{"compound": "orthorhombic Ba2NiH4", "space_group": "No. 62", "method": "r²SCAN+rVV10", "net magnetization [Bohr magnetons per atom]": 0.0}
{"compound": "triclinic GdHf6TaO16", "space_group": "No. 1", "method": "HSEsol", "remark": "the magnetic order is undecided", "net magnetization [Bohr magnetons per atom]": 0.3}
{"compound": "α-FeP4", "space_group": "No. 14", "method": "r2SCAN", "net magnetization [Bohr magnetons per atom]": 0.0}
{"compound": "trigonal Pt4Au7Cd", "space_group": "No. 156", "method": "r2SCAN", "net magnetization [Bohr magnetons per atom]": 0.0}